According to revPBE, InAl2N3 in Cc has a reciprocal of the direction-averaged inverse hole effective mass of 0.728 mₑ. According to mBJ, LuNbO4 in Cmmm (remark: doubtful) has a reciprocal of the direction-averaged inverse hole effective mass of 1.957 mₑ. According to r2SCAN meta-GGA, YBiAl2O6 in R32 has a reciprocal of the direction-averaged inverse hole effective mass of 1.249 mₑ. According to rev-vdW-DF2, a sheet of Sn2Ge2SeTe3 has a reciprocal of the direction-averaged inverse hole effective mass of 0.108 mₑ. At the WC level, TiSi5N8 in F-43m shows a reciprocal of the direction-averaged inverse hole effective mass of 0.837 mₑ. According to DFT-LDA, ScAl5N6 in R3 (+2% isotropic strain within the (11-20) plane) has a reciprocal of the direction-averaged inverse hole effective mass of 2.056 mₑ, a strain energy of 8.132 meV atom⁻¹ and an average in-plane normal stress (+ tensile, − compressive) of 6.122 GPa. At the AM05 level, Li2TaNbO6 in R3 shows a reciprocal of the direction-averaged inverse hole effective mass of 2.005 mₑ. According to DFT (PBE), KFeCr2O8 in C2/m (-1% isotropic strain within the (001) plane) has a reciprocal of the direction-averaged inverse hole effective mass of 2.744 mₑ, a maximum local spin moment of 3.876 Bohr magnetons, a strain energy of 1.032 meV atom⁻¹ and an average in-plane normal stress (+ tensile, − compressive) of -0.833 GPa. At the DFT (PBEsol) level, Cu2PbGeS4 in I-4 (+1.2% isotropic strain within the (001) plane) shows a reciprocal of the direction-averaged inverse hole effective mass of 0.817 mₑ, a strain energy of 1.007 meV atom⁻¹ and an average in-plane normal stress (+ tensile, − compressive) of 0.622 GPa. According to DFT (PBE), CsNaF2 in R-3m (+1.5% biaxial strain in the (0001) plane) (remark: doubtful) has a reciprocal of the direction-averaged inverse hole effective mass of 2.323 mₑ. According to DFT (PBE), Ag2SnCl6 in P4/mnc has a reciprocal of the direction-averaged inverse hole effective mass of 2.457 mₑ. At the r2SCAN meta-GGA level, AgNaBeF4 in P6_3 (remark: doubtful) shows a reciprocal of the direction-averaged inverse hole effective mass of 7.820 mₑ. According to DFT (PBE), Ba2ScTaO6 in Pmm2 ((010) in-plane biaxial strain of -3%, no out-of-plane cell relaxation) has a reciprocal of the direction-averaged inverse hole effective mass of 1.596 mₑ. At the GLLB-SC level, a two-dimensional structure of SnGeSSe (-1% uniaxial strain along the shortest lattice vector) shows a reciprocal of the direction-averaged inverse hole effective mass of 0.189 mₑ. At the r2SCAN meta-GGA level, Pb2HfTiO6 in P4mm shows a reciprocal of the direction-averaged inverse hole effective mass of 0.544 mₑ. According to RPBE, a two-dimensional structure of WSSe has a reciprocal of the direction-averaged inverse hole effective mass of 0.429 mₑ.